PBE run on BaSrTi2O6 (Fm-3m), +1% biaxial strain in the (110) plane finished: atomic volume = 12.9 A^3/atom